Computed values

Compound	Space group	System	Method	Remark	Result
TiFePt2	P4/mmm	-	r²SCAN-L	doubtful	density of states within about 0.4 eV of the Fermi level 0.520 states/eV per atom; spin polarisation near the Fermi level -72.58 %; largest spin moment on one atom 2.508 μB
TiRhAs	Pnma	Mn substitutional on Ti, 1 of 8 replaced	PET-OMat-S (machine-learned potential)	-	substitution energy 1.76 eV
AuAg8	I4/mmm	(100)-oriented surface, 12.9 Å thick film	DFT-PBEsol	-	surface energy 1.19 J/m2
ZrTa3Nb4	P4/mmm	Hf substitutional on Zr, 1 of 4 replaced	hybrid DFT (HSE06)	doubtful: it includes the strain energy of another functional's geometry	substitution energy -0.07 eV
YZr3	P63/mmc	(0001)-oriented surface, 7.8 Å thick film	vdW-DF2	-	work function 3.29 eV
Ta2Fe3Co	P63/mmc	(10-10)-oriented surface, 4.1 Å thick film	DFT (r2SCAN)	-	density of states within about 0.2 eV of the Fermi level 0.932 states/eV per atom; spin polarisation near the Fermi level -14.21 %; largest spin moment on one atom 3.044 μB
Au4Cu4In	I4/m	(100) surface, 8.0 Å film	PET-OMat-S (machine-learned potential)	-	surface energy 0.84 J/m2
HfTiNbPd	P4mm	(110) surface, 9.2 Å film	hybrid DFT (HSE06)	-	work function 4.20 eV